Computed values

1. V3Ge0.75Ga0.25 [Pm-3n], substitutionally disordered alloy: r2SCAN volume 13.5 Å³ per atom
2. TlCaVO4 [P21/m]: r²SCAN+rVV10 nearest neighbours (V–O) 1.70 Å, nearest neighbours (Ca–O) 2.32 Å, nearest neighbours (Tl–O) 2.60 Å
3. CaSiN2 [Pbca], C on N's site, site 8c at 0.15 0.72 0.04, in the growth that favours it most: r²SCAN with HSE06 band edges formation energy with Fermi level at valence band top (charge +1) 0.73 eV, formation energy with Fermi level at valence band top (charge 0) 1.88 eV, formation energy with Fermi level at valence band top (charge -1) 3.72 eV
4. UGeS [P4/nmm], (101) surface, ending in S over Ge: r2SCAN tensile surface stress averaged over directions 0.6 N/m
5. BaTi5O11 [P21/c]: r2SCAN computed least direct gap 3.14 eV
6. Li3BS3 [Pnma], Be atom occupying a B lattice site (Be_B): r²SCAN with HSE06 band edges zero phonon line (electron capture at charge 0) 2.79 eV, relaxation energy (electron capture at charge 0) 1.06 eV, mean phonon energy (electron capture at charge 0) 43 meV, lower bound on the Huang Rhys factor (electron capture at charge 0) 24.9, classical barrier to nonradiative capture (electron capture at charge 0) 0.70 eV, emission peak if radiative (electron capture at charge 0) 1.73 eV
7. MnGaSn [I4/mmm], (110) surface, ending in half a plane of Mn over GaSn: r2SCAN surface energy 0.99 J/m²
8. ordered CoSe0.5S1.5 [P-3m1]: r²SCAN+rVV10 volume 15.6 Å³ per atom
9. Ba(SCN)2 [C2/c], (001) surface plane, outermost layer N, subsurface C, from the bulk band edges: HSE06 electron affinity 2.28 eV
10. wurtzite GaN [P63mc], In on Ga's site next to interstitial Li: r2SCAN binding energy (positive if they attract) (In_Ga(0) + Li_i(+1) → In_Ga–Li_i(+1)) 0.07 eV
11. La2Al3Ge4 [Cmce], (010) surface plane, outermost layer Ge, subsurface Al and, on the other side, outermost layer La, subsurface Ge: r2SCAN mean surface energy 1.05 J/m², mean tensile surface stress averaged over directions 1.8 N/m
12. tetradymite-type Bi2Te2Se, Te monovacancy (V_Te): r²SCAN+rVV10 with HSE06 band edges (remark: further charges may be stable) zero phonon line (hole capture at charge 0) 0.38 eV, relaxation energy (hole capture at charge 0) 0.31 eV, mean phonon energy (hole capture at charge 0) 7 meV, lower bound on the Huang Rhys factor (hole capture at charge 0) 45.5, classical barrier to nonradiative capture (hole capture at charge 0) 0.00 eV
13. FeS6F2 [P-1], (001) surface plane, outermost layer S, subsurface S and S, from the bulk band edges: r²SCAN+rVV10 electron affinity 3.78 eV
14. KF·2H2O [Pmc21], interstitial F: r²SCAN+rVV10 with HSE06 band edges unpaired electrons (charge +1) 0.00, unpaired electrons (charge 0) 1, unpaired electrons (charge -1) 0.00
15. BaZn2V2O8 [P-3], (0001) surface plane, outermost layer O, subsurface Zn, from the bulk band edges: HSE06 electron affinity 4.40 eV
16. Zr2Ru3Sb2 [R3m], (01-12) surface plane, outermost layer 2 Sb, subsurface 2 Ru, from the bulk band edges: HSE06 electron affinity 3.61 eV
17. Sm(IO3)3 [P21/c], N atom occupying an O lattice site (N_O), site 4e at 0.36 0.66 0.05: r²SCAN with HSE06 band edges zero phonon line (hole capture at charge -1) 2.76 eV, relaxation energy (hole capture at charge -1) 1.36 eV, emission peak if radiative (hole capture at charge -1) 1.40 eV, emission width at 300 K (hole capture at charge -1) 0.67 eV
18. PbZrO3 [Amm2], (100) surface, ending in ZrO2 over PbO, from the bulk band edges: HSE06 ionization potential 5.18 eV
19. PdSO4 [C2/c], (001) surface plane, outermost layer a half layer of Pd, subsurface O: r2SCAN empty surface states below conduction bottom 0.66 eV, tensile surface stress averaged over directions 0.7 N/m
20. Na2PdCl4 [P4/ncc], (100) surface plane, outermost layer Cl, subsurface Na: r2SCAN outer atoms move out from slab middle (Cl) -0.03 Å
21. KCu4AsS4 [P21], N on S's site, site 2a at 0.04 0.44 0.6, in the growth that favours it most: r²SCAN with HSE06 band edges formation energy with Fermi level at valence band top (charge +1) 3.54 eV, formation energy with Fermi level at valence band top (charge 0) 3.32 eV, formation energy with Fermi level at valence band top (charge -1) 3.47 eV
22. RuP2O7 [P-1], (011) surface plane, outermost layer a half layer of O, subsurface P, a half layer of O and 2 O, from the bulk band edges: r2SCAN electron affinity 7.49 eV
23. AgInSeS [Cc], In monovacancy (V_In): r²SCAN+rVV10 with HSE06 band edges (remark: further charges may be stable) transition level above valence band (-1/-2) 0.84 eV, transition level below conduction band (-1/-2) 0.38 eV
24. CuMnCrO4 [Imma], (001) surface plane, outermost layer 2 O, subsurface 2 Cr and, on the other side, outermost layer Cu, subsurface Mn2O4: r2SCAN mean surface energy 1.20 J/m², mean tensile surface stress averaged over directions -0.9 N/m
25. EuMoO4F [P21/c], (001) surface plane, outermost layer O, subsurface F (out of OF), O (out of OF) and Mo: r2SCAN outer atoms move out from slab middle (O) 0.03 Å
26. Hf0.633Zr0.367S3 [P21/m], random alloy: r²SCAN+rVV10 volume 20.6 Å³ per atom
27. (V0.75Mn0.25)2O5 [Pmmn], substitutionally disordered alloy: r²SCAN+rVV10 energy of formation -2.21 eV per atom
28. SrAu3Ge [P4/nmm], (001) surface plane, outermost layer Au, subsurface 2 Sr and, on the other side, outermost layer Ge, subsurface 4 Au: r2SCAN mean surface energy 0.79 J/m², mean tensile surface stress averaged over directions 0.1 N/m
29. ErMoB4 [Pbam], (211) surface plane, outermost layer Mo2B7, subsurface Er2B: r2SCAN (remark: 4f levels left out) tensile surface stress averaged over directions 2.1 N/m
30. Cs2HgF4 [I4/mmm], neutral F monovacancy (V_F), site 4e at 0 0 0.15, F-rich: r2SCAN defect formation energy 4.07 eV
31. tetragonal SnO, N atom occupying an O lattice site next to an O monovacancy (N_O–V_O): HSE06 binding energy (positive if they attract) (Fermi level at the valence band's top) 0.61 eV, binding energy (positive if they attract) (Fermi level at mid-gap) 0.55 eV, binding energy (positive if they attract) (Fermi level at the conduction band's bottom) 0.15 eV, binding energy (positive if they attract) (between neutral defects) 0.58 eV
32. (Bi0.9375La0.0625)2S3 [Pnma], substitutionally disordered alloy: HSE06 computed band gap 2.05 eV